DFT results

Formula	Symmetry	Case	Theory	Peak figure of merit with holes at 600 K for the lattice scaled from 300 K
B20 osmium monosilicide	-	temperature: 600, bands: hse06, carriers: holes, doping: 19	derived from AMSET without the carriers' screening of phonons (r2SCAN's bands fitted to HSE06's, with spin-orbit coupling), and from the phonons' Boltzmann equation (r2SCAN)	0.21
CaPb₄Se₅	I4/m, No. 87	temperature: 600, bands: hse06, carriers: holes, doping: 19	derived from AMSET without the carriers' screening of phonons (r2SCAN's bands fitted to HSE06's, with spin-orbit coupling), and from the phonons' Boltzmann equation (r2SCAN+rVV10)	0.99
MgHg2ZnTe4	I-42m	temperature: 300	derived from AMSET without the carriers' screening of phonons (r2SCAN's bands fitted to HSE06's, with spin-orbit coupling), and from the phonons' Boltzmann equation (r2SCAN+rVV10)	0.76
ordered Hg₀.₅Zn₀.₅Te	Pna2₁, No. 33	-	derived from AMSET without the carriers' screening of phonons (r2SCAN's bands fitted to HSE06's, with spin-orbit coupling), and from the phonons' Boltzmann equation (r2SCAN)	0.79
Sr₂MgBi₂	Cmc2₁, No. 36	temperature: 300	derived from AMSET without the carriers' screening of phonons (r2SCAN's bands fitted to HSE06's, with spin-orbit coupling), and from the phonons' Boltzmann equation (r2SCAN+rVV10)	0.47
CuAu₃Ga₂Al₂Te₈	P4̄, No. 81	temperature: 600, bands: hse06, carriers: holes, doping: 19	derived from AMSET without the carriers' screening of phonons (r2SCAN's bands fitted to HSE06's, with spin-orbit coupling), and from the phonons' Boltzmann equation (r2SCAN+rVV10)	2.27
CdTe3	C2/c	temperature: 600, bands: hse06, carriers: holes, doping: 19	derived from AMSET without the carriers' screening of phonons (r2SCAN's bands fitted to HSE06's, with spin-orbit coupling), and from the phonons' Boltzmann equation (r2SCAN+rVV10)	1.53
Y₄C₃	I4̄3d, No. 220	temperature: 600, bands: hse06, carriers: holes, doping: 19	derived from AMSET without the carriers' screening of phonons (r2SCAN's bands fitted to HSE06's, with spin-orbit coupling), and from the phonons' Boltzmann equation (r2SCAN)	0.37
CdI	P6₃/mmc, No. 194	temperature: 300	derived from AMSET without the carriers' screening of phonons (r2SCAN's bands fitted to HSE06's, with spin-orbit coupling), and from the phonons' Boltzmann equation (r2SCAN+rVV10)	0.4
ordered Cd₀.₅Zn₀.₅Sb₀.₅As₀.₅	Pca2₁, No. 29	-	derived from AMSET without the carriers' screening of phonons (r2SCAN's bands fitted to HSE06's, with spin-orbit coupling), and from the phonons' Boltzmann equation (r2SCAN)	0.87
CuAu3Ga3AlTe8	P-4	temperature: 600, bands: hse06, carriers: holes, doping: 19	derived from AMSET without the carriers' screening of phonons (r2SCAN's bands fitted to HSE06's, with spin-orbit coupling), and from the phonons' Boltzmann equation (r2SCAN+rVV10)	2.41
CuHgCdInTe₄	I4̄, No. 82	temperature: 300	derived from AMSET without the carriers' screening of phonons (r2SCAN's bands fitted to HSE06's, with spin-orbit coupling), and from the phonons' Boltzmann equation (r2SCAN)	0.71
cubic hafnium(IV) nitride	-	-	derived from AMSET without the carriers' screening of phonons (r2SCAN's bands fitted to HSE06's, with spin-orbit coupling), and from the phonons' Boltzmann equation (r2SCAN)	0.19
Te8S	C2	temperature: 300	derived from AMSET without the carriers' screening of phonons (r2SCAN's bands fitted to HSE06's, with spin-orbit coupling), and from the phonons' Boltzmann equation (r2SCAN+rVV10)	1.45
ordered Mg₀.₅Cd₀.₅Se₂	R3̄, No. 148	temperature: 300	derived from AMSET without the carriers' screening of phonons (r2SCAN's bands fitted to HSE06's, with spin-orbit coupling), and from the phonons' Boltzmann equation (r2SCAN+rVV10)	0.75
ordered Mg₀.₅Hg₀.₅SnP₂	I4̄, No. 82	-	derived from AMSET without the carriers' screening of phonons (r2SCAN's bands fitted to HSE06's, with spin-orbit coupling), and from the phonons' Boltzmann equation (r2SCAN+rVV10)	0.66
ordered W₀.₅Mo₀.₅Te₂	Pmma, No. 51	temperature: 300	derived from AMSET without the carriers' screening of phonons (r2SCAN's bands fitted to HSE06's, with spin-orbit coupling), and from the phonons' Boltzmann equation (r2SCAN+rVV10)	0.22
Ir2HgZnIn4	P42/m	temperature: 600, bands: hse06, carriers: holes, doping: 19	derived from AMSET without the carriers' screening of phonons (r2SCAN's bands fitted to HSE06's, with spin-orbit coupling), and from the phonons' Boltzmann equation (r2SCAN)	1.00
Sr₆GeN₂Se	Pmn2₁, No. 31	temperature: 300	derived from AMSET without the carriers' screening of phonons (r2SCAN's bands fitted to HSE06's, with spin-orbit coupling), and from the phonons' Boltzmann equation (r2SCAN)	0.26
indium monosulfide	Pnnm, No. 58	temperature: 300	derived from AMSET without the carriers' screening of phonons (r2SCAN's bands fitted to HSE06's, with spin-orbit coupling), and from the phonons' Boltzmann equation (r2SCAN)	0.12
stannite Cu2CdSiTe4	I-42m	temperature: 300	derived from AMSET without the carriers' screening of phonons (r2SCAN's bands fitted to HSE06's, with spin-orbit coupling), and from the phonons' Boltzmann equation (r2SCAN)	0.5
BaTa₂Se₄	Pbcm, No. 57	temperature: 300	derived from AMSET without the carriers' screening of phonons (r2SCAN's bands fitted to HSE06's, with spin-orbit coupling), and from the phonons' Boltzmann equation (r2SCAN)	0.4
Nb3Sb2Te5	I-43m	temperature: 300	derived from AMSET without the carriers' screening of phonons (r2SCAN's bands fitted to HSE06's, with spin-orbit coupling), and from the phonons' Boltzmann equation (r2SCAN+rVV10)	0.65
BiSbTe₃	R3m, No. 160	temperature: 300	derived from AMSET without the carriers' screening of phonons (r2SCAN's bands fitted to HSE06's, with spin-orbit coupling), and from the phonons' Boltzmann equation (r2SCAN+rVV10)	0.77
YBiTe₃	R3̄m, No. 166	temperature: 300	derived from AMSET without the carriers' screening of phonons (r2SCAN's bands fitted to HSE06's, with spin-orbit coupling), and from the phonons' Boltzmann equation (r2SCAN+rVV10)	0.29
ordered Mg₀.₂₅Hg₀.₂₅Zn₀.₅Se	I4̄2m, No. 121	-	derived from AMSET without the carriers' screening of phonons (r2SCAN's bands fitted to HSE06's, with spin-orbit coupling), and from the phonons' Boltzmann equation (r2SCAN+rVV10)	0.36
barium tritelluride	P4̄2₁m, No. 113	temperature: 300	derived from AMSET without the carriers' screening of phonons (r2SCAN's bands fitted to HSE06's, with spin-orbit coupling), and from the phonons' Boltzmann equation (r2SCAN+rVV10)	1.16
stibnite antimony sulfide	-	-	derived from AMSET without the carriers' screening of phonons (r2SCAN's bands fitted to HSE06's, with spin-orbit coupling), and from the phonons' Boltzmann equation (r2SCAN+rVV10)	0.26
Cu3Au3Nb2Se8	R3m	temperature: 600, bands: hse06, carriers: holes, doping: 19	derived from AMSET without the carriers' screening of phonons (r2SCAN's bands fitted to HSE06's, with spin-orbit coupling), and from the phonons' Boltzmann equation (r2SCAN)	2.77
HgIn₂Te₄	P4̄2m, No. 111	temperature: 300	derived from AMSET without the carriers' screening of phonons (r2SCAN's bands fitted to HSE06's, with spin-orbit coupling), and from the phonons' Boltzmann equation (r2SCAN+rVV10)	0.69
Cu₂HgSiTe₄	I4̄, No. 82	-	derived from AMSET without the carriers' screening of phonons (r2SCAN's bands fitted to HSE06's, with spin-orbit coupling), and from the phonons' Boltzmann equation (r2SCAN)	0.83
HgZn2Sb3	P21/c	-	derived from AMSET without the carriers' screening of phonons (r2SCAN's bands fitted to HSE06's, with spin-orbit coupling), and from the phonons' Boltzmann equation (r2SCAN)	2.95